Computed values

Task: estimate the r2SCAN result for ScIrSb (Pnma).
Answer: Sc 3d contribution to N(E<sub>F</sub>) in states per eV per Sc atom 0.53, Ir 5d contribution to N(E<sub>F</sub>) in states per eV per Ir atom 0.32, Sb 5s contribution to N(E<sub>F</sub>) in states per eV per Sb atom 0.021 and Sb 5p contribution to N(E<sub>F</sub>) in states per eV per Sb atom 0.24

Task: estimate the r2SCAN result for Zr<sub>3</sub>Ir<sub>2</sub> (P-3m1).
Answer: Zr 4d contribution to N(E<sub>F</sub>) in states per eV per Zr atom 0.66 and Ir 5d contribution to N(E<sub>F</sub>) in states per eV per Ir atom 0.22

Task: estimate the r2SCAN result for NbCuGeSi (P4/nmm).
Answer: Nb 4d contribution to N(E<sub>F</sub>) in states per eV per Nb atom 0.58, Cu 3d contribution to N(E<sub>F</sub>) in states per eV per Cu atom 0.031, Ge 4s contribution to N(E<sub>F</sub>) in states per eV per Ge atom 0.005, Ge 4p contribution to N(E<sub>F</sub>) in states per eV per Ge atom 0.075 and Si 3p contribution to N(E<sub>F</sub>) in states per eV per Si atom 0.045

Q: What does r2SCAN give for Cr<sub>9</sub>Ru<sub>4</sub> (R-3m)?
A: The Cr 3d contribution to N(E<sub>F</sub>) in states per eV per Cr atom is 0.94 and the Ru 4d contribution to N(E<sub>F</sub>) in states per eV per Ru atom is 0.96.

Task: estimate the r2SCAN result for NiRhAs<sub>4</sub> (P2<sub>1</sub>/c).
Answer: Ni 3d contribution to N(E<sub>F</sub>) in states per eV per Ni atom 0.18, Rh 4d contribution to N(E<sub>F</sub>) in states per eV per Rh atom 0.19, As 4s contribution to N(E<sub>F</sub>) in states per eV per As atom 0.017 and As 4p contribution to N(E<sub>F</sub>) in states per eV per As atom 0.41

Task: estimate the r2SCAN result for LaZn<sub>2</sub>Al<sub>3</sub> (P6/mmm).
Answer: La 5d contribution to N(E<sub>F</sub>) in states per eV per La atom 0.80, La 4f contribution to N(E<sub>F</sub>) in states per eV per La atom 0.17, Zn 3d contribution to N(E<sub>F</sub>) in states per eV per Zn atom 0.017 and Al 3p contribution to N(E<sub>F</sub>) in states per eV per Al atom 0.32

Task: estimate the r2SCAN result for Y2Cu2SnGe (P3m1).
Answer: Y 4d contribution to N(E<sub>F</sub>) in states per eV per Y atom 0.22, Cu 3d contribution to N(E<sub>F</sub>) in states per eV per Cu atom 0.041, Sn 5s contribution to N(E<sub>F</sub>) in states per eV per Sn atom 0.003, Sn 5p contribution to N(E<sub>F</sub>) in states per eV per Sn atom 0.073, Ge 4s contribution to N(E<sub>F</sub>) in states per eV per Ge atom 0.003 and Ge 4p contribution to N(E<sub>F</sub>) in states per eV per Ge atom 0.064

Task: estimate the r2SCAN result for Sc6MgNi5 (Cmmm).
Answer: Sc 3d contribution to N(E<sub>F</sub>) in states per eV per Sc atom 0.56 and Ni 3d contribution to N(E<sub>F</sub>) in states per eV per Ni atom 0.46

Task: estimate the r2SCAN result for SrLa<sub>7</sub>Cu<sub>4</sub>Sn<sub>4</sub>O<sub>24</sub> (Pm).
Answer: O 2p contribution to N(E<sub>F</sub>) in states per eV per O atom 0.14

Task: estimate the r2SCAN result for Sc<sub>6</sub>Fe<sub>2</sub>Co (Immm).
Answer: Sc 3d contribution to N(E<sub>F</sub>) in states per eV per Sc atom 0.73, Fe 3d contribution to N(E<sub>F</sub>) in states per eV per Fe atom 0.39 and Co 3d contribution to N(E<sub>F</sub>) in states per eV per Co atom 0.27

Q: What does r2SCAN give for CaSc2Ru (P4/mmm)?
A: The Ca 3d contribution to N(E<sub>F</sub>) in states per eV per Ca atom is 0.67, the Sc 3d contribution to N(E<sub>F</sub>) in states per eV per Sc atom is 0.36 and the Ru 4d contribution to N(E<sub>F</sub>) in states per eV per Ru atom is 0.16.

Q: What does r2SCAN+rVV10 give for Pr<sub>2</sub>Ni<sub>2</sub>I (Cmcm)?
A: The Pr 5d contribution to N(E<sub>F</sub>) in states per eV per Pr atom is 0.54, the Ni 3d contribution to N(E<sub>F</sub>) in states per eV per Ni atom is 0.85 and the I 5p contribution to N(E<sub>F</sub>) in states per eV per I atom is 0.032.